DFT results

## silicon nitride, N recoil, β-Si3N4 structure, off the threefold axes, bonded to 3 Si, 182-atom cell at 0 K, kicked along [-0.28 -0.4 0.68 1], 27° from pointing at a bonded neighbour, on a line that passes 0.5 Å from the N atom 2.8 Å ahead, one trajectory after a recoil of 27.1 eV
r2SCAN molecular dynamics results
ΔE_pot at 26.26 fs (relative to the pristine crystal): 15.61 eV
ΔE_pot at 39.96 fs (relative to the pristine crystal): 19.67 eV
ΔE_pot at 58.09 fs (relative to the pristine crystal): 18.98 eV
ΔE_pot at 88.11 fs (relative to the pristine crystal): 18.47 eV
ΔE_pot at 130.17 fs (relative to the pristine crystal): 17.40 eV
ΔE_pot at 196.84 fs (relative to the pristine crystal): 15.63 eV